1. NbVGe2Sb2 in P4mm, tetragonal, Ti_Nb, 1 in 4: r2SCAN lattice constant a 3.679 Å, lattice constant c 8.059 Å, mean distance from the doped site to its 9 nearest neighbours 2.814 Å, change in volume per atom -0.223 %
2. potassium thallium chloride (KTlCl2) in R3m, rhombohedral, (11-20) surface, 6.5 Å film: r2SCAN calculated band gap 4.11 eV
3. GeAs2, 2D slab: r2SCAN electron affinity 3.89 eV
4. Ga6AlPAs6 in R3m, rhombohedral, Al_i^0, 42-atom cell, from the pure elements: HSE06 (remark: doubtful: it includes the strain energy of another functional's geometry) formation energy 3.94 eV
5. zirconium platinum germanide (ZrPt7Ge2) in I4/mmm, tetragonal: MACE-MPA-0 (machine-learned potential) (remark: without LO-TO splitting) highest zone-center phonon frequency 239 cm-1
6. Pd-Au-Bi compound Pd2AuBi4 in R-3m, rhombohedral, v_Pd^0, 28-atom cell: r2SCAN+D3(BJ) density of states within about 0.4 eV of the Fermi level 0.415 states/eV per atom
7. 4Hb-TaS2 in P63/mmc, Mg substituting for Ta (site 1 of 2), 1 in 12: LDA density of states within about 0.4 eV of the Fermi level 0.468 states/eV per atom
8. BaCeN2 in P63/mmc, (11-20) surface, 7.3 Å film: HSE06 electron affinity 1.00 eV